{"compound": "rhombohedral CsRbF2", "space_group": "R-3m, rhombohedral", "system": "(11-20)-oriented surface, 4.2 Å thick film", "method": "PBE", "electron affinity [eV]": 0.96}
{"compound": "ScGaIn2O6", "space_group": "R3", "method": "PBE", "remark": "doubtful: it includes the strain energy of another functional's geometry", "energy of mixing from ScInO3 and GaInO3 in the R3c structure [meV/atom]": 2.716}
{"compound": "Zr2VW3Si3", "space_group": "Amm2", "method": "r²SCAN", "formation energy [eV/atom]": -0.43}
{"compound": "diamond-cubic Ge", "space_group": "Fd-3m, cubic", "method": "r²SCAN", "bulk modulus [GPa]": 72, "observed": "bulk modulus = 76 GPa (diamond)"}
{"compound": "orthorhombic TaIrSi2", "space_group": "Pmn21, orthorhombic", "system": "(100)-oriented surface, 6.2 Å thick film", "method": "PBE", "mean distance to the nearest neighbour [Å]": 2.461, "distance between the film's outermost nuclei [Å]": 4.453, "shortest distance between two atoms [Å]": 2.347}
{"compound": "bcc Ta", "method": "LDA", "density of states within about 0.2 eV of the Fermi level [states/eV per atom]": 1.284, "mean Fermi velocity [10⁵ m/s]": 6.307}
{"compound": "monoclinic Hf3ZrNb2C3N3", "space_group": "Pm, monoclinic", "method": "PBE", "formation energy [eV/atom]": -1.33}
{"compound": "hexagonal Mg3SeTe2", "space_group": "P63mc, hexagonal", "system": "(10-10)-oriented surface, 3.9 Å thick film", "method": "PBE", "ionization energy [eV]": 5.68}
{"compound": "δ-AuSn", "system": "neutral Sn-site vacancy, periodic cell with 32 atoms", "method": "revPBE", "remark": "doubtful", "density of states within about 0.4 eV of the Fermi level [states/eV per atom]": 0.388}
{"compound": "rhombohedral InCu3O2", "space_group": "R-3m, rhombohedral", "system": "In-site Zn, 1 out of 4", "method": "PW91", "remark": "doubtful: it includes the strain energy of another functional's geometry", "substitution energy [eV]": 0.43}
{"compound": "cubic Sn3PbF8", "space_group": "Pm-3m, cubic", "method": "PBEsol", "remark": "doubtful: the cell and its end members may not have kept one structure", "energy of mixing from PbF2 and SnF2 in the Fm-3m structure [meV/atom]": 0.296}
{"compound": "monoclinic Cd8SeSTe6", "space_group": "Cm, monoclinic", "method": "PBEsol", "hole mass (harmonic mean over directions) [m_e]": 0.140, "energy of mixing from Cd4SeTe3 and Cd4STe3 in the Pm structure [meV/atom]": 0.268}
{"compound": "In2GaAlP4", "space_group": "Cm", "method": "BLYP", "remark": "doubtful: it includes the strain energy of another functional's geometry", "formation energy [eV/atom]": -0.44}
{"compound": "orthorhombic Fe3Co", "space_group": "Cmmm, orthorhombic", "method": "PBE", "net magnetic moment [μB/atom]": 2.31, "observed": "Fe3Co (phase not stated): saturation moment per atom = 2.5 μB (approximate peak value of Fe-Co alloys near this composition)"}
{"compound": "trigonal MgCdS2", "space_group": "P3m1, trigonal", "system": "S-site Se (next to 1 Cd and 3 Mg), 1 out of 18", "method": "r²SCAN", "substitution energy [eV]": 0.29}
{"compound": "orthorhombic In4Se3", "space_group": "Pnnm, orthorhombic", "system": "(110)-oriented surface, 9.3 Å thick film", "method": "LDA", "mean distance to the nearest neighbour [Å]": 2.698, "distance between the film's outermost nuclei [Å]": 8.893, "shortest distance between two atoms [Å]": 2.597}
{"compound": "ScVSiGe", "space_group": "Pmc21", "method": "PET-OMAD-S (machine-learned potential)", "bulk modulus [GPa]": 128}
{"compound": "CuAu-ordered Ga2PAs", "space_group": "P-4m2", "system": "Ge substituting for Ga, 25% Ge", "method": "PBEsol", "lattice constant c [Å]": 5.383, "mean distance from the doped site to its 4 nearest neighbours [Å]": 2.451, "change in volume per atom [%]": 1.741}
{"compound": "BaSrCl4", "space_group": "P4/mmm", "method": "PET-OMAD-S (machine-learned potential)", "energy of mixing from SrCl2 and BaCl2 in the Fm-3m structure [meV/atom]": 6.981}
{"compound": "orthorhombic HfGeSi2O8", "space_group": "Pmmm, orthorhombic", "method": "MACE-MPA-0 (machine-learned potential)", "elastic Debye temperature [K]": 729.0}
{"compound": "hexagonal Pd6Si2Ge", "space_group": "P-6, hexagonal", "method": "PBEsol", "volume [Å³/atom]": 14.2}
{"compound": "monoclinic Ge4S2SeTe", "space_group": "Cm, monoclinic", "system": "ultrathin sheet, layer count 1", "method": "rev-vdW-DF2", "cleavage energy [J/m2]": 0.48}
{"compound": "hexagonal HfZrN2", "space_group": "P-6m2, hexagonal", "system": "(11-20)-oriented surface, 6.3 Å thick film", "method": "PET-OMat-S (machine-learned potential)", "surface energy [J/m2]": 1.89}
{"compound": "triclinic Ge2SnSiO8", "space_group": "P1, triclinic", "system": "neutral Si-on-Ge antisite defect (site 1 of 2), periodic cell with 36 atoms", "method": "HSE06@PBE", "calculated widest gap near the Fermi level [eV]": 5.255, "calculated gap between filled and empty levels [eV]": 5.255}
{"compound": "3C-SiC", "space_group": "F-43m", "system": "(110) surface, 13.9 Å film, hydrogen-capped", "method": "HSE06@PBE", "electron affinity [eV]": 3.08}
{"compound": "Si-I", "system": "(111)-oriented surface, H-terminated 12.6 Å slab", "method": "LDA", "ionization energy [eV]": 4.86}
{"compound": "Mg2H2O3", "space_group": "P-3m1", "system": "sheet, 2 layers", "method": "HSE06@PBE", "electron affinity [eV]": 0.81}
{"compound": "orthorhombic GeSc2SeTe3", "space_group": "Imm2, orthorhombic", "system": "(100)-oriented surface, 8.6 Å thick film", "method": "r²SCAN", "remark": "doubtful: it includes the strain energy of another functional's geometry", "surface energy [J/m2]": 0.25}
{"compound": "FeCoPtNi", "space_group": "Pm", "method": "WC", "remark": "doubtful: it includes the strain energy of another functional's geometry", "formation energy [eV/atom]": -0.05}
{"compound": "ZrTe5", "system": "neutral Zr-site vacancy in a sheet, in the zirconium-rich limit, using a cell of 36 atoms", "method": "r²SCAN", "remark": "doubtful: it includes the strain energy of another functional's geometry", "formation energy [eV]": 5.24}
{"compound": "orthorhombic ZrTi3S8", "space_group": "Cmmm, orthorhombic", "method": "PBE", "volume [Å³/atom]": 20.7}
{"compound": "monoclinic SnSi7C6Ge2", "space_group": "Pm, monoclinic", "system": "Si-site Fe (site 4 of 7), 1 out of 14", "method": "r²SCAN", "density of states within about 0.4 eV of the Fermi level [states/eV per atom]": 0.104, "spin polarisation near the Fermi level [%]": -15.39, "net spin moment of the cell [μB]": 2.966, "largest spin moment on one atom [μB]": 2.404}